First-principles data

We ran r²SCAN on HSE06 geometries on interstitial Fe in alpha-Al2O3 in R-3c (charge -1, spin 1/2, about C1 symmetry, nucleus: Al with 6 O at 1.73 to 2.02 Å, 4.49 Å from the atom with the most spin) (remark: this charge is never the stable one) and found that its ²⁷Al C_Q is -11.6 MHz and its Voronoi spin population of the atom is -0.003 electrons.
We ran r²SCAN on HSE06 geometries on a C_N-H_i pair in wurtzite AlN (charge -1, spin 1/2, about Cs symmetry, nucleus: Al with 3 N at 1.90 to 1.91 Å and 1 C at 1.91 Å, 2.31 Å from the atom with the most spin, mean of 2 alike) (remark: this charge is never the stable one) and found that its ²⁷Al C_Q is -7.93 MHz and its Voronoi spin population of the atom is 0.009 electrons.
We ran PBEsol on HSE06 geometries on an Al_Si-Al_Si pair in alpha-quartz SiO2 (charge -1, spin 1/2, about C1 symmetry, nucleus: Al with 4 O at 1.70 to 1.81 Å, part of the defect, 1.81 Å from the atom with the most spin) and found that its ²⁷Al C_Q is 8.15 MHz and its Voronoi spin population of the atom is -0.006 electrons.
When an Al_Zn-V_In pair in InGaZnO4 in No. 10 (Ga and Zn ordered in rows, charge -1, spin 1/2, on the In site with 6 O at a mean 2.19 Å, about Cs symmetry, nucleus: Al with 4 O at 1.75 to 1.84 Å, part of the defect, 5.74 Å from the atom with the most spin) is calculated with r²SCAN on HSE06 geometries, the ²⁷Al C_Q is -2.13 MHz and the Voronoi spin population of the atom is 0.000 electrons.
When an Al_Ga-N_i pair in hexagonal GaN (charge +2, spin 1/2, about C1 symmetry, nucleus: Al with 4 N at 1.84 to 1.91 Å, part of the defect, 1.91 Å from the atom with the most spin) is calculated with PBEsol on HSE06 geometries, the ²⁷Al C_Q is 18.1 MHz and the Voronoi spin population of the atom is 0.015 electrons.